ordered Hf$_{0.5}$Zr$_{0.5}$O$_2$ [No. 7], La atom occupying a Hf lattice site complexed with a W atom occupying a Hf lattice site, chemically ordered alloy, most stable configuration at every charge state; hybrid DFT (HSE06) (remark: not checked against measurements); relaxation volume in charge state 0 9.8 Å^3